Simulation summary

| formula | space group | system | method | result |
|---|---|---|---|---|
| rock salt hafnium(IV) carbide | - | +3% shear strain between [001] and [110] | PET-MAD-S 1.6 (machine-learned potential) | energy relative to the unstrained structure 5.476 meV per atom; shear component of the stress tensor 4.726 GPa |
| cubic zinc(II) sulfide | - | +1.6% biaxial strain in the (001) plane | PET-OMat-S (machine-learned potential) | energy relative to the unstrained structure 2.815 meV per atom; ⟨σ_∥⟩ (tension positive) 1.411 GPa |
| AlBAs2 | R3m | -2.25% biaxial strain in the (0001) plane | PBE | energy relative to the unstrained structure 11.39 meV per atom; ⟨σ_∥⟩ (tension positive) -4.464 GPa |
| zinc-blende CdTe | F-43m | +1.6% uniaxial strain along [110] | PBEsol+D3 | energy relative to the unstrained structure 0.876 meV per atom; uniaxial stress (tension positive) 0.515 GPa |